We ran r²SCAN+rVV10 on the V_Si^0 defect (site 1 of 2) in YSi2TaO8 (space group I-4) (24-atom simulation cell, with respect to the elemental phases) (remark: doubtful: it includes the strain energy of another functional's geometry) and found that its formation energy is 14.09 eV. We ran rev-vdW-DF2 on the Mo_S^0 defect (site 1 of 3) in TaMoS3Se (space group P3m1) (24-atom simulation cell, with respect to the elemental phases) and found that its formation energy is 4.35 eV. When the V_Au^0 defect (8-fold site) in La2Pd5Au5 (space group P-3m1) (36-atom simulation cell, with respect to the elemental phases) is calculated with PBE, the formation energy is 0.84 eV. We ran SevenNet-0 (machine-learned potential) on the Si_C^0 defect (next to 3 Si and 1 Ti) in TiSiC2 (space group P63mc) (32-atom simulation cell, with respect to the elemental phases) and found that its formation energy is 1.66 eV. When the W_Te^0 defect in a sheet of WSeTe (biaxial strain ε∥ = +1.2%, cell size 36 atoms, pure-element references) is calculated with r²SCAN+rVV10 (remark: doubtful: it includes the strain energy of another functional's geometry), the formation energy is 5.14 eV. We ran LDA on the Se_Sb^0 defect in SnBiSbSe4 (space group R3m) (28-atom simulation cell, with respect to the elemental phases) and found that its formation energy is 1.28 eV. When the V_S^0 defect (site 3 of 4) in ordered In0.25Ga0.75S (space group P3m1) (32-atom simulation cell, with respect to the elemental phases) is calculated with PBE+D3(BJ), the formation energy is 3.25 eV. We ran rev-vdW-DF2 on the V_Si^0 defect (site 5 of 5) in CSi5 (space group P3m1) (24-atom cell, Si-rich growth conditions) and found that its formation energy is 2.61 eV.